Simulation summary

Within revM06, Sn2SiGe5 (Cm) is found to have a calculated band-gap energy of 1.66 eV.
intermetallic Ba4MgIn (No. 123) was studied in LAK, where its calculated band-gap energy equals 0.00 eV.